NaZnSiO3(OH) in P212121, holes
functional: HSE06 + spin-orbit coupling
thermopower at 300 K for a doping level of 1e+18 cm⁻³: 704 μV K⁻¹
thermopower at 300 K for a doping level of 1e+19 cm⁻³: 506 μV K⁻¹
thermopower at 300 K for a doping level of 1e+20 cm⁻³: 314 μV K⁻¹
thermopower at 300 K for a doping level of 1e+21 cm⁻³: 143 μV K⁻¹

orthorhombic CaMgSi in Pnma, free holes
functional: r2SCAN + spin-orbit coupling
remark: The undoped crystal's own electrons and holes change the coefficient by 10 μV/K or more up to 10¹⁸ per cm³ at 300 K, up to 10¹⁹ at 600 K and up to 10²⁰ at 900 K, and the second set's often at heavier doping and lower temperature too. Those values, of which some even have their sign reversed, hang on the gap, and on giving electrons and holes the same relaxation time. r2SCAN usually makes a gap too narrow. HSE06 gives these bands a gap of 0.29 eV
thermopower at 300 K for a doping level of 1e+18 cm⁻³: 182 μV K⁻¹
thermopower at 300 K for a doping level of 1e+19 cm⁻³: 190 μV K⁻¹
thermopower at 300 K for a doping level of 1e+20 cm⁻³: 84 μV K⁻¹
thermopower at 300 K for a doping level of 1e+21 cm⁻³: 37 μV K⁻¹

monoclinic ordered MgHf0.5Ti0.5N2 in P2/m, free holes
functional: r2SCAN + spin-orbit coupling
remark: The undoped crystal's own electrons and holes change the coefficient by 10 μV/K or more up to 10¹⁸ per cm³ at 900 K, and the second set's often at heavier doping and lower temperature too. Those values hang on the gap, and on giving electrons and holes the same relaxation time. r2SCAN usually makes a gap too narrow. HSE06 gives these bands a gap of 1.54 eV
thermopower at 300 K for a doping level of 1e+18 cm⁻³: 474 μV K⁻¹
thermopower at 300 K for a doping level of 1e+19 cm⁻³: 284 μV K⁻¹
thermopower at 300 K for a doping level of 1e+20 cm⁻³: 137 μV K⁻¹
thermopower at 300 K for a doping level of 1e+21 cm⁻³: 70 μV K⁻¹

BaMoO4 in P21/m, holes
functional: r2SCAN + spin-orbit coupling
thermopower at 300 K for a doping level of 1e+18 cm⁻³: 745 μV K⁻¹
thermopower at 300 K for a doping level of 1e+19 cm⁻³: 547 μV K⁻¹
thermopower at 300 K for a doping level of 1e+20 cm⁻³: 350 μV K⁻¹
thermopower at 300 K for a doping level of 1e+21 cm⁻³: 163 μV K⁻¹

tetragonal Rb3Ta(O2)4 in I-42m, free holes
functional: r2SCAN + spin-orbit coupling
remark: The holes are so heavy that they may hop rather than move in bands, which the calculation assumes
thermopower at 300 K for a doping level of 1e+18 cm⁻³: 748 μV K⁻¹
thermopower at 300 K for a doping level of 1e+19 cm⁻³: 549 μV K⁻¹
thermopower at 300 K for a doping level of 1e+20 cm⁻³: 351 μV K⁻¹
thermopower at 300 K for a doping level of 1e+21 cm⁻³: 153 μV K⁻¹

monoclinic Ca2VN3 in C2/c, free holes
functional: r2SCAN + spin-orbit coupling
thermopower at 300 K for a doping level of 1e+18 cm⁻³: 626 μV K⁻¹
thermopower at 300 K for a doping level of 1e+19 cm⁻³: 429 μV K⁻¹
thermopower at 300 K for a doping level of 1e+20 cm⁻³: 244 μV K⁻¹
thermopower at 300 K for a doping level of 1e+21 cm⁻³: 96 μV K⁻¹

monoclinic SrBiF7 in P2_1/m, free holes
functional: HSE06 + spin-orbit coupling
remark: The holes are so heavy that they may hop rather than move in bands, which the calculation assumes
thermopower at 300 K for a doping level of 1e+18 cm⁻³: 710 μV K⁻¹
thermopower at 300 K for a doping level of 1e+19 cm⁻³: 512 μV K⁻¹
thermopower at 300 K for a doping level of 1e+20 cm⁻³: 317 μV K⁻¹
thermopower at 300 K for a doping level of 1e+21 cm⁻³: 148 μV K⁻¹

hexagonal Ba3As2P in P-62m, conduction-band electrons
functional: r2SCAN + spin-orbit coupling
remark: The undoped crystal's own electrons and holes change the coefficient by 10 μV/K or more up to 10¹⁸ per cm³ at 600 K and up to 10¹⁹ at 900 K, and the second set's often at heavier doping and lower temperature too. Those values hang on the gap, and on giving electrons and holes the same relaxation time. r2SCAN usually makes a gap too narrow. HSE06 gives these bands a gap of 0.91 eV
thermopower at 300 K for a doping level of 1e+18 cm⁻³: -398 μV K⁻¹
thermopower at 300 K for a doping level of 1e+19 cm⁻³: -209 μV K⁻¹
thermopower at 300 K for a doping level of 1e+20 cm⁻³: -74 μV K⁻¹
thermopower at 300 K for a doping level of 1e+21 cm⁻³: -25 μV K⁻¹